Simulation summary

MACE-MPA-0 (machine-learned potential) gives Fe2RhCo intermetallic (Cmmm, #65) (+1.5% equibiaxial strain in (100), other strain components zero) an energy relative to the unstrained cell of 7.661 meV/atom and a mean in-plane stress, positive in tension of 6.265 GPa.